Computed values

1. trigonal IrPd2Sb6 (#162): r2SCAN magnitude of e²qQ/h at the Sb site 198 MHz, highest Sb NQR frequency 56.9 MHz
2. tetragonal CaZn2Al2 (#139): r2SCAN magnitude of e²qQ/h at the Zn site 7.53 MHz, highest Zn NQR frequency 2.26 MHz, electric field gradient (EFG) V_zz at aluminum nuclei -0.89 ×10²¹ V/m², η_Q(Al) 0.00, magnitude of e²qQ/h at the Al site 3.17 MHz, highest Al NQR frequency 0.951 MHz
3. monoclinic LaTiTe3 (#12): r2SCAN+rVV10 magnitude of e²qQ/h at the Ti site 21.0 MHz, highest Ti NQR frequency 4.50 MHz
4. La2CoZnSb (P4/mmm): r2SCAN+rVV10 magnitude of e²qQ/h at the Co site 183 MHz, highest Co NQR frequency 39.3 MHz, electric field gradient (EFG) V_zz at zinc nuclei -16.7 ×10²¹ V/m², η_Q(Zn) 0.00, magnitude of e²qQ/h at the Zn site 49.4 MHz, highest Zn NQR frequency 14.8 MHz
5. triclinic C13H16ClNOS (#2): r2SCAN+rVV10 magnitude of e²qQ/h at the N site 1.71 MHz, highest N NQR frequency 1.29 MHz, electric field gradient (EFG) V_zz at sulfur nuclei 14.9 ×10²¹ V/m², η_Q(S) 0.12, magnitude of e²qQ/h at the S site 24.9 MHz, highest S NQR frequency 12.5 MHz
6. NaBeCrSe3 (Cmcm): r2SCAN magnitude of e²qQ/h at the Be site 0.267 MHz, highest Be NQR frequency 0.153 MHz, electric field gradient (EFG) V_zz at chromium nuclei 3.70 ×10²¹ V/m², η_Q(Cr) 0.29, magnitude of e²qQ/h at the Cr site 13.4 MHz, highest Cr NQR frequency 6.81 MHz
7. hexagonal Ca3ZnAl3Ge2 (#189): r2SCAN magnitude of e²qQ/h at the Al site 1.52 MHz, highest Al NQR frequency 0.428 MHz, electric field gradient (EFG) V_zz at germanium nuclei -13.3 ×10²¹ V/m², η_Q(Ge) 0.00, magnitude of e²qQ/h at the Ge site 63.0 MHz, highest Ge NQR frequency 10.5 MHz
8. tetragonal Sr2CoN2 (#139): r2SCAN magnitude of e²qQ/h at the Co site 263 MHz, highest Co NQR frequency 56.3 MHz, electric field gradient (EFG) V_zz at nitrogen nuclei -2.16 ×10²¹ V/m², η_Q(N) 0.02, magnitude of e²qQ/h at the N site 1.07 MHz, highest N NQR frequency 0.805 MHz
9. Cu6GaO8Cl (Fm-3m): r2SCAN magnitude of e²qQ/h at the Ga site 14.7 MHz, highest Ga NQR frequency 8.07 MHz, electric field gradient (EFG) V_zz at chlorine nuclei 0.45 ×10²¹ V/m², η_Q(Cl) 0.43, magnitude of e²qQ/h at the Cl site 0.883 MHz, highest Cl NQR frequency 0.455 MHz
10. tetragonal LaNbAsO (#129): r2SCAN magnitude of e²qQ/h at the Nb site 34.7 MHz, highest Nb NQR frequency 5.78 MHz, electric field gradient (EFG) V_zz at arsenic nuclei -2.10 ×10²¹ V/m², η_Q(As) 0.00, magnitude of e²qQ/h at the As site 15.8 MHz, highest As NQR frequency 7.89 MHz
11. orthorhombic BaPdGe2 (#63): r2SCAN magnitude of e²qQ/h at the Pd site 52.8 MHz, highest Pd NQR frequency 14.4 MHz
12. rhombohedral MnInGaS4 (#160): r2SCAN+rVV10 magnitude of e²qQ/h at the In site 58.1 MHz, highest In NQR frequency 9.66 MHz, electric field gradient (EFG) V_zz at gallium nuclei -1.69 ×10²¹ V/m², η_Q(Ga) 0.04, magnitude of e²qQ/h at the Ga site 6.97 MHz, highest Ga NQR frequency 3.49 MHz